First-principles data

We ran HSE06 at r2SCAN's lattice on an Al-on-Si substitution next to a Si-on-N antisite in β-Si3N4 in P6_3/m (charge +4, Cs symmetry) and found that its bond length Al-N (the shortest at the defect) is 1.812 Å.